Simulation summary

[Boltzmann equation in r2SCAN+rVV10] MgHg₂Se₂S [No. 36]: average phonon broadening relative to mode frequency at 300 K from the BTE with the r2SCAN functional = 8.10 %